PW6B95-D3(BJ)//ωB97X-D3(BJ) gives gaseous Ni(HCOO)Cp (remark: the singlet is spin-contaminated, so the true gap may be twice this) an energy of the singlet relative to the triplet of 25.5 kJ/mol. rev-vdW-DF2//r2SCAN+rVV10 predicts that BCl3 on Si(100)-(2×1) where every dimer carries one OH on one atom and one H on the other, the OH always on the same side of the row (not dissociated, surface concentration 0.85E14 cm-2) (remark: not checked against measurements; at best metastable, as a reacted form is lower in r2SCAN+rVV10) has an adsorption energy (negative if bound) of -1.00 eV. DFT-HSE06 predicts that interstitial hydrogen in rutile SnO2 (P4_2/mnm) has a highest stable charge of 1 e and a lowest stable charge of 0.00 e. DFT-PBEsol gives AlN (wurtzite), B content 16.7% of cation sites ((0001) film, biaxial strain ε = 0%, one quasi-random cation arrangement in an Al40B8N48 cell) (remark: the same calculation in r2SCAN+rVV10 missed its lab check) an electromechanical coupling kt² of 5.1 %. r2SCAN+rVV10 gives an O atom (in C9H24NO3Si, which has no bond to the surface; bonded to C and Si; one of 3 alike) of reacted (3-aminopropyl)triethoxysilane (turned into C9H24NO3Si (with H from the slab, with no bond to the surface)) on Ru(0001), with a full layer of H in fcc hollows (coverage 0.63 per nm²) (remark: other products may be lower) a bond length O-C of 1.43 Å, a bond length O-Si of 1.63 Å and a height above the adsorbate-free surface's top heavy atom of 6.4 Å. r2SCAN+rVV10 predicts that a ZrO2(001) thin-film capacitor (polar Pca21 phase, VO2-terminated SrVO3(001) electrodes, short-circuited) (8 cation planes thick, cubic perovskite SrVO3 strained to fit the film, abrupt single-domain model, polarization counted from cubic fluorite, planes counted from the interface that the polarization points away from) (remark: not checked against measurements; the electrode is strained by up to 6.3%; an electrode reconstructed) has an out-of-plane polar cation-anion offset in cation plane 2 of 0.36 Å, an out-of-plane polar cation-anion offset in cation plane 3 of 0.36 Å, an out-of-plane polar cation-anion offset in cation plane 4 of 0.36 Å, an out-of-plane polar cation-anion offset in cation plane 5 of 0.36 Å, an out-of-plane polar cation-anion offset in cation plane 6 of 0.37 Å and an out-of-plane polar cation-anion offset in cation plane 7 of 0.39 Å. binary-encounter-Bethe (BEB) theory on Hartree-Fock orbitals with an ωB97M-V threshold predicts that gaseous Ga(CF3)2 (name: bis(trifluoromethyl)gallium) (remark: not checked against measurements) has an electron-impact ionization rate coefficient (Maxwellian electrons, kT = 2 eV) of 1.2e-16 m³/s, an electron-impact ionization rate coefficient (Maxwellian electrons, kT = 3 eV) of 9.1e-16 m³/s, an electron-impact ionization rate coefficient (Maxwellian electrons, kT = 5 eV) of 6.6e-15 m³/s and an electron-impact ionization rate coefficient (Maxwellian electrons, kT = 10 eV) of 4.5e-14 m³/s. ωB97X-D3(BJ) gives gaseous RuOBr3⁺ (triplet, cation of: tribromooxoruthenium) a Hirshfeld charge on the Ru atom of 0.69 e, a Hirshfeld charge on the O atom of -0.11 e, a Hirshfeld charge on each Br atom of 0.14 e, a Hirshfeld spin population on the Ru atom of 1.00, a Hirshfeld spin population on the O atom of 0.31 and a Hirshfeld spin population on each Br atom of 0.23. LAK on r2SCAN geometries gives Zr-substituted ZnO (P63mc, Zn-site dopant fraction 2.08%, dopant density 8.8×10²⁰ cm⁻³) (periodic dopants in the neutral charge state, lattice vectors of the r2SCAN-relaxed undoped host, spin-orbit effects omitted) (remark: the same calculation in HSE06 missed its lab check) a calculated change in the band gap on doping (between the host-like band edges) of -0.006 eV. rev-vdW-DF2 predicts that CH3C(CH)NCCHN on Co/Si-terminated CoSi(100) (remark: this method missed its lab check) has a formation energy (against CH4(g), NH3(g) and H2(g)) of 6.38 eV. DFT-r2SCAN predicts that Sc solute at the Cu Σ5(310)[001] STGB (fcc) (substitutional (Cu replaced), solute loading 2.47 atoms per nm²) has a shortest Sc-Cu distance of 2.72 Å, a Bader charge of the Sc solute of 1.63 e and an expansion normal to the boundary, relative to the clean one of 0.13 Å. DFT-r2SCAN predicts that an O atom (bonded to 2 In, 1 Ga and 1 Zn; 2.76 Å from the defect) at an O vacancy (charge 0; the missing O was bonded to 2 Ga and 1 Zn; nearest metals Ga at 1.4 Å, Ga at 1.7 Å, Zn at 2.0 Å, Zn at 3.0 Å and In at 3.2 Å) in amorphous mixed oxide of indium, gallium and zinc in the atomic proportions 2:1:2 (remark: not checked against measurements; a learned potential made the glass; with the core hole its sign may differ) has an initial-state O 1s binding-energy shift (relative to its element's mean in the defect-free film) of 0.15 eV and an initial-state O 1s binding-energy shift (relative to the same atom without the defect) of -0.10 eV. r2SCAN+rVV10 predicts that ZrO2 (polar orthorhombic, No. 29) doped with Sr and Ta on 3.12% and 6.25% of the cation sites respectively (mechanically free, single Zr29Ta2SrO64 SQS, monodomain, long axis as 1, polarization as 3, sign of P taken from the fluorite reference) (remark: not checked against measurements) has an elastic constant C11 of 359 GPa, an elastic constant C22 of 375 GPa, an elastic constant C33 of 358 GPa, an elastic constant C23 of 123 GPa, an elastic constant C13 of 106 GPa and an elastic constant C12 of 142 GPa. r2SCAN+rVV10 gives a Pbcn Hf0.5Zr0.5O2 (001) slab in vacuum (6 cation layers) (indices based on a 5.0 × 5.7 × 5.2 Å unit cell, layered Hf/Zr ordering, 1 adsorbed H2O per face, 28 Å² surface cell) (remark: not checked against measurements) a mean bond length of O bound to 2 cations (at the surface) of 1.97 Å, a mean Bader charge of O bound to 2 cations (at the surface) of -1.26 e, a mean bond length of O bound to 3 cations (at the surface) of 2.12 Å, a mean Bader charge of O bound to 3 cations (at the surface) of -1.36 e, a mean bond length of OH bound to 1 cation (at the surface) of 2.03 Å and a mean Bader charge of OH bound to 1 cation (at the surface) of -0.68 e. r2SCAN+rVV10 predicts that the reaction Si-H* + HfCl4 → Si-HfCl3* + HCl (ligand exchange on a hydrogen-ended surface) on Si0.5Ge0.5(100)-(2×1):H surface (one H per dimer atom) (in-plane supercell area 1.22 nm²) (remark: one random arrangement of the alloy) has a zero-point correction to the activation barrier (from the adsorbed state) of -0.06 eV, a zero-point correction to the transition-state energy (relative to the separated reactants) of -0.06 eV, a zero-point correction to the adsorption energy before reaction of 0.01 eV and a zero-point correction to the reaction energy (from the separated reactants to the separated products) of -0.04 eV. ωB97X-D3(BJ) gives the abstraction reaction WBr5 + H → WBr4 + HBr in the gas phase a reaction entropy at 298 K and 1 bar of 35.3 J/(mol K) and a zero-point contribution to the reaction enthalpy of 12.9 kJ/mol. LAK on r2SCAN geometries gives an O atom (bonded to 1 In, 1 Ga and 2 Zn at 1.86 to 2.32 Å) in amorphous mixed oxide of indium, gallium and zinc in the atomic proportions 2:1:3 (quenched, defect-free, sample ID 2) (remark: such values missed their lab check; a learned potential made the glass; the sign means little, as η is near 1) a quadrupole coupling C_Q of ¹⁷O of -2.16 MHz. dielectric-dependent range-separated hybrid r2SCAN gives Hf_Te in free-standing monolayer 2H-MoTe2 (remark: the defect holds the carrier little better than the perfect sheet does; the same atoms are lower as another defect; such values missed their lab check) a transition level above valence band (0/-1) of 1.70 eV, a transition level below conduction band (0/-1) of 0.20 eV and a transition level relative to the vacuum level (0/-1) of -3.70 eV. DFT-r2SCAN predicts that WC (P-6m2) (structure type WC, tensile axis ∥ [2-1-10], other σij = 0) has a shortest W-C distance (among the unstrained crystal's neighbours, at the highest stress) of 2.13 Å and a longest W-C distance (among the unstrained crystal's neighbours, at the highest stress) of 2.39 Å. BEEF-vdW on rescaled rev-vdW-DF2 geometries gives Sn in place of one Rh atom in the top plane of the Rh(100) surface (remark: the same calculation in rev-vdW-DF2 missed its lab check on pure metals) a substitution energy (Sn taken from solid α-Sn, Rh returned to solid Rh) of -1.95 eV and a segregation energy (from the like site 3.7 Å deep, negative if this site is favored) of -1.38 eV. LAK + Boltzmann transport with a constant mean free path predicts that YCBr (C2/m) (r2SCAN structure, axes b < a < c) (remark: not checked against measurements; without dispersion, so weakly bound layers or chains may lie too far apart) has a transverse orbital magnetoresistance Δρ/ρ (averaged over three axes, with field times mean free path at 100 T nm) of 0.75 %, a transverse orbital magnetoresistance Δρ/ρ (averaged over three axes, with field times mean free path at 1000 T nm) of 39 %, a longitudinal orbital magnetoresistance Δρ/ρ (averaged over three axes, with field times mean free path at 100 T nm) of 0.48 % and a longitudinal orbital magnetoresistance Δρ/ρ (averaged over three axes, with field times mean free path at 1000 T nm) of 19 %. r2SCAN+rVV10 predicts that wz-AlN:Ca,Hf with 8.33% Ca and 8.33% Hf as percentages of all cation sites ((0001) film, biaxial strain ε = +1%, one Al40Ca4Hf4N48 quasirandom cell, no domain walls) has a clamped-ion piezoelectric constant e33 of -0.41 C/m², an internal-strain part of the piezoelectric constant e33 of 2.38 C/m² and a clamped-ion elastic constant C33 of 405 GPa. PBE0-D4//rev-vdW-DF2 predicts that the sublimation Al2(mmp)2Cl4(s) → Al2(mmp)2Cl4(g) (molecular solid, P21/c, 2 f.u. per primitive cell, assumed isostructural with the gallium analogue) (remark: the same calculation in rev-vdW-DF2 missed its lab check on differences between like compounds) has a static sublimation energy (no vibrations) of 134.5 kJ/mol, a sublimation enthalpy at 298 K (estimated as the static energy minus 2RT) of 129.5 kJ/mol and a D4 dispersion part of the static sublimation energy of 120.8 kJ/mol. r2SCAN+rVV10 gives single Zn atom on suspended h-BN monolayer with a tetravacancy centred on one N whose 6 edge atoms are substituted by O (remark: not checked against measurements) a barrier to pass through the sheet from where it lands of 1.29 eV.